Crystal & Space group & Case & Theory & Result \\
\hline
Mn7FeNi8 & Fmmm & -1% uniaxial strain along [100] & PBE & length of lattice vector a 5.611 Å; b-axis lattice constant 11.33 Å; c lattice constant 12.40 Å; density ρ 7.667 g/cm³; mean nearest-neighbour (NN) spacing 2.512 Å; shortest bond length from Ni to its first coordination sphere 2.504 Å \\
Pb2ZrNbO6 & P4mm & - & r²SCAN & volume per atom 14.2 Å³/atom \\
TiTa2W2Cr & C2/m & - & PET-OMat-S (machine-learned potential) & ΔH$_{f}$ -0.02 eV atom⁻¹ \\
PtNi3Al4 & P4/mmm & - & LDA & N(E) within ~0.2 eV of E$_{F}$ 0.407 states/eV per atom \\
ZnZr$_{4}$GeC$_{2}$ & P$\bar{6}$m2 & -2.4% strain applied along the [11$\bar{2}$0] axis & SevenNet-0 (machine-learned potential) & strain energy 3.495 meV/atom; uniaxial stress σ (positive in tension) -2.680 GPa \\
NbTaO$_{2}$Se$_{2}$ & - & freestanding sheet & PBE & ΔH$_{f}$ -1.54 eV atom⁻¹ \\
rhombohedral Bi$_{2}$FeAlS$_{6}$ & R3 & - & PBEsol & ΔH$_{f}$ -0.45 eV atom⁻¹ \\
Al$_{2}$InSb$_{3}$ & P3m1 & under an applied pressure of 4.5 GPa & PBEsol & volume per atom 28.7 Å³/atom \\